Simulation summary

Zn<sub>2</sub>Sn<sub>2</sub>GeO<sub>8</sub> (C2) by HSE06 (remark: doubtful: it includes the strain energy of another functional's geometry) -> energy relative to the composition-weighted average of Zn<sub>2</sub>Ge<sub>3</sub>O<sub>8</sub> and Zn<sub>2</sub>Sn<sub>3</sub>O<sub>8</sub> in their C2/m forms 17.37 meV/atom